Crystal, Space group, Functional, Electronic DOS at the Fermi energy [per eV per atom]
Ag6NbF12, R-3, DFT-r2SCAN, 0.35
Sc4Ir5In, P4/mmm, DFT-r2SCAN, 0.15